Calculated properties

Within harmonic transition-state theory on RPBE//rev-vdW-DF2, the splitting of surface-bound SiH3Cl into adsorbed SiH3 and one chlorine adatom on the silicon-terminated (112) face of tetragonal MoSi2 precovered with 6.5 bromine atoms per square nanometer (simulation cell of 1.24 nm² in the surface plane) (remark: the surface itself rearranges; the layer rearranges into a higher form than its reference, and a lower one may exist; the layer has a lower arrangement that the search missed; the barrier may be too high, as the path starts above the reactants' lowest state) is found to have a log₁₀(k_−1/s⁻¹), reverse step, per site with θ = 1 for each reacting adsorbate, T = 300 °C of -2.9.
the reaction N2O* → N2* + O* on Mo(110) precovered with 8.9 Cl per nm² (1.12 nm² cell) was studied in harmonic transition-state theory on RPBE//rev-vdW-DF2 (remark: the layer rearranges into a higher form than its reference, and a lower one may exist; the barrier may be far too high, as the path may not begin at the reactant's lowest pose), where its log₁₀(k_−1/s⁻¹), reverse step, per site with θ = 1 for each reacting adsorbate, T = 300 °C equals -25.0.
the reaction Si2H6* → 2 SiH3* on Rh(111) precovered with 2.5 Me-amd per nm² (1.57 nm² cell, Me-amd: N,N'-dimethylacetamidinate) was studied in harmonic transition-state theory on rev-vdW-DF2 (remark: this method missed its lab check on clean surfaces' barriers; a bond is so stretched that an adsorbate may be little more than its pieces; the path may rise further; only an estimate, as no saddle converged; further bonds break past the saddle), where its log₁₀(k_−1/s⁻¹), reverse step, per site with θ = 1 for each reacting adsorbate, T = 300 °C equals -26.6.
the reaction SiH3CH3* → SiH2CH3* + H* on Ni/Si-terminated NiSi(111) precovered with 6.9 Cl per nm² (1.16 nm² cell) was studied in harmonic transition-state theory on optB88-vdW//rev-vdW-DF2 (remark: the same calculation in rev-vdW-DF2 missed its lab check on clean surfaces' barriers; the layer rearranges into a higher form than its reference, and a lower one may exist; the saddle has no imaginary mode on a rigid slab; the surface itself rearranges), where its log₁₀(k_−1/s⁻¹), reverse step, per site with θ = 1 for each reacting adsorbate, T = 300 °C equals 6.7.
Within harmonic transition-state theory on r²SCAN+rVV10//rev-vdW-DF2, the reaction NiO(iPr-dad)* → NiO* + iPr-dad* on Ni(111) (iPr-dad: 1,4-diisopropyl-1,4-diazabutadiene) (remark: the same calculation in rev-vdW-DF2 missed its lab check on barriers) is found to have a log₁₀(k_−1/s⁻¹), reverse step, per site with θ = 1 for each reacting adsorbate, T = 300 °C of 10.2.
Within harmonic transition-state theory on rev-vdW-DF2, Al(N(CH3)2)2(Cp)(a) → Al(N(CH3)2)(Cp)(a) + N(CH3)2(a) on aluminum-terminated Ni2Al3(10-11) (remark: this method missed its lab check on barriers) is found to have a log₁₀(k_−1/s⁻¹), reverse step, per site with θ = 1 for each reacting adsorbate, T = 300 °C of 2.7 and a log₁₀ of the surface reaction probability per collision from the gas phase at 300 °C of 0.0.
Within harmonic transition-state theory on rev-vdW-DF2, the reaction O2* → 2 O* on Ir(211) precovered with 1.6 (EtCp) per nm² (1.82 nm² cell) (remark: this method missed its lab check on clean surfaces' barriers; no saddle was found on the path; may be too fast, as any rise to the separated fragments isn't counted) is found to have a log₁₀(k_−1/s⁻¹), reverse step, per site with θ = 1 for each reacting adsorbate, T = 300 °C of -10.3.
the reaction SiH4* + Cl* → SiH3* + HCl* on Ru/Si-terminated CsCl-type RuSi(110) precovered with 7.2 Cl per nm² (simulation cell of 0.97 nm² in the surface plane) was studied in harmonic transition-state theory on r²SCAN+rVV10//rev-vdW-DF2 (remark: the same calculation in rev-vdW-DF2 missed its lab check on clean surfaces' barriers; an adsorbed state may be short-lived; the surface itself rearranges; the layer rearranges into a higher form than its reference, and a lower one may exist), where its log₁₀(k_−1/s⁻¹), reverse step, per site with θ = 1 for each reacting adsorbate, T = 300 °C equals 5.9.